The (001) surface plane of hafnium silicon selenide (space group P4/nmm, tetragonal) (outermost layer Se, subsurface Hf) was studied in DFT (r2SCAN), where its E_surf equals 0.08 J m⁻².
Within DFT (r2SCAN), the (100) surface plane of Co6GaMn5 (space group Cmmm, orthorhombic) (outermost layer Co6GaMn5, subsurface Co6GaMn5) is found to have an E_surf of 2.30 J m⁻².
The (0001) surface plane of CdO24P6Zr4 (space group R-3, rhombohedral) (outermost layer Zr, subsurface 3 O) was studied in DFT (r2SCAN), where its E_surf equals 0.84 J m⁻².
The (001) surface plane of C2H5KN3O3PS2 (space group P-1, triclinic) (outermost layer H, subsurface HS) was studied in r2SCAN+rVV10, where its E_surf equals 0.22 J m⁻².
The (110) surface of Ho3GaS6 (space group Cmc21) (ending in S over Ho) was studied in DFT (r2SCAN), where its E_surf equals 0.64 J m⁻².
The (001) surface of MoTe2O7 (space group P21/c) (ending in O over MoO2) was studied in DFT (r2SCAN), where its E_surf equals 0.33 J m⁻².
Within DFT (r2SCAN), the (001) surface of BaZnSn2 (space group Cmcm) (ending in BaZnSn2 over BaZnSn2) is found to have an E_surf of 0.58 J m⁻².
The (0001) surface plane of AsO6PtZn (space group P-31c, trigonal) (outermost layer half a plane of Zn, subsurface 3 O) was studied in DFT (r2SCAN), where its E_surf equals 0.53 J m⁻².
The (11-26) surface plane of NiS6Ti3 (space group R-3, rhombohedral) (outermost layer 3 S, subsurface NiTi3) was studied in DFT (r2SCAN), where its E_surf equals 0.38 J m⁻².
The (110) surface plane of chalcopyrite silver aluminum telluride (outermost layer Te, subsurface AgAl) was studied in r2SCAN+rVV10, where its E_surf equals 0.44 J m⁻².
The (001) surface plane of IrSm3 (space group Pnma, orthorhombic) (outermost layer Ir, subsurface Sm) was studied in DFT (r2SCAN), where its E_surf equals 1.11 J m⁻².
Within DFT (r2SCAN), the (112) surface of HfZr3O8 (space group P-1) (ending in 2 O over 2 O and 2 O) is found to have an E_surf of 1.19 J m⁻².
Within DFT (r2SCAN), the (101) surface of Sc3RuSi3 (space group Pnma) (ending in Si over Sc, Sc and Si) is found to have an E_surf of 1.67 J m⁻².
Within DFT (r2SCAN), the (001) surface of Ag2Mo2O7 (space group P-1) (ending in Ag over O) is found to have an E_surf of 0.39 J m⁻².
The (101) surface of CaCr2P2 (space group I4/mmm) (ending in P over Cr) was studied in DFT (r2SCAN), where its E_surf equals 1.16 J m⁻².
The (0001) surface plane of rhombohedral aluminum carbide (space group R-3m, rhombohedral) (outermost layer Al, subsurface C) was studied in DFT (r2SCAN), where its E_surf equals 1.22 J m⁻².
Within DFT (r2SCAN), the (110) surface plane of BaBiIO2 (space group Cmcm, orthorhombic) (outermost layer Ba, subsurface I) is found to have an E_surf of 0.53 J m⁻².
The (100) surface plane of NRh2Zr6 (space group C2/m, monoclinic) (outermost layer Rh, subsurface 2 Zr) was studied in DFT (r2SCAN), where its E_surf equals 2.04 J m⁻².
Within DFT (r2SCAN), the (10-11) surface plane of CaCu5-type Cu5Y (outermost layer half a plane of Cu, subsurface Cu and YCu2) is found to have an E_surf of 1.65 J m⁻².
Within DFT (r2SCAN), the (100) surface plane of Cr3NNb3 (space group Fd-3m, cubic) (outermost layer half a plane of Cr2N2, subsurface 2 Cr) is found to have an E_surf of 2.73 J m⁻².
Within r2SCAN+U, the (110) surface of LaMoO4 (space group C2/c) (ending in La over O) is found to have an E_surf of 0.96 J m⁻².
The (10-10) surface of BaB12H12 (space group P31c) (ending in H (out of BH2) over half a plane of H, BH (out of BH2) and BH) was studied in DFT (r2SCAN), where its E_surf equals 0.16 J m⁻².
The (131) surface plane of AuIr2Zn3 (space group Cmmm, orthorhombic) (outermost layer AuIr2Zn3, subsurface AuIr2Zn3) was studied in DFT (r2SCAN), where its E_surf equals 1.67 J m⁻².
Within DFT (r2SCAN), the (111) surface plane of vanadium arsenide (space group Cmcm, orthorhombic) (outermost layer half a plane of V, subsurface As) is found to have an E_surf of 1.36 J m⁻².
Within r2SCAN+rVV10, the (010) surface plane of In2P4Sr3 (space group Pnnm, orthorhombic) (outermost layer Sr, subsurface P) is found to have an E_surf of 0.92 J m⁻².
The (001) surface plane of Ba5P4 (space group Pnma, orthorhombic) (outermost layer 2 Ba, subsurface 2 Ba and P) was studied in r2SCAN+rVV10, where its E_surf equals 0.56 J m⁻².
The (001) surface plane of Ba2O4Rh (space group I4/mmm, tetragonal) (outermost layer O, subsurface Ba) was studied in DFT (r2SCAN), where its E_surf equals 0.46 J m⁻².
The (001) surface plane of Nb2P5 (space group Pnma, orthorhombic) (outermost layer P, subsurface P, 2 Nb and P) was studied in DFT (r2SCAN), where its E_surf equals 0.98 J m⁻².
Within r2SCAN+rVV10, the (110) surface plane of CdCl2O2Pb2 (space group C2/m, monoclinic) (outermost layer Cl, subsurface PbO) is found to have an E_surf of 0.55 J m⁻².
The (011) surface plane of Mn(H2PO4)2·2H2O (space group P21/c, monoclinic) (outermost layer half a plane of H4O2, subsurface O, PO, H, HO, O, half a plane of H4O2 and H) was studied in r2SCAN+U+rVV10, where its E_surf equals 0.54 J m⁻².
Within DFT (r2SCAN), the (100) surface plane of trinickel boride (space group Pnma, orthorhombic) (outermost layer Ni, subsurface B) is found to have an E_surf of 2.82 J m⁻².
The (111) surface plane of cubic potassium hexafluorosilicate (outermost layer K, subsurface 3 F) was studied in DFT (r2SCAN), where its E_surf equals 0.15 J m⁻².